DFT results

KLuO2 (R-3m, no. 166)
functional: DD-r2SCANH with spin-orbit coupling
theoretical VBM–CBM gap: 6.89 eV

HfO2: the (−111) surface of monoclinic HfO2 with 2 F, 2 N, 1 O and 1 H added, structure 5acadf
functional: DFT-r2SCAN
ΔE vs. initial structure: -10.14 eV